Simulation summary

Formula & System & Method & Remark & Instantaneous slab kinetic energy (t = 486.2 fs) [eV] & Instantaneous slab kinetic energy (t = 654.2 fs) [eV] \\
\hline
O/Mo(110) (2×1), θ = 0.5 ML, threefold-hollow adsorption & one impact of a neutral 25 eV Xe atom, incidence along the normal, b = 1.77 Å to O at height 1.1 Å above the top and b = 1.78 Å to O at height 1.1 Å above the top, aimed 0.1 Å from the highest Mo atom, slab at 0 K, depths referenced to the host's highest atom, positive below, negative above & r2SCAN molecular dynamics & one trajectory, not a mean & 5.95 & 5.33 \\